{"compound": "Co2PdNi2", "space_group": "C2/m, no. 12", "method": "DFT-PBEsol", "volume [Å³/atom]": 11.3}
{"compound": "Ti3MoRu3Co", "space_group": "P4mm, no. 99", "system": "ε_biax = +2% in the (100) plane", "method": "DFT-r2SCAN", "net magnetic moment μ [Bohr magnetons per atom]": 0.25}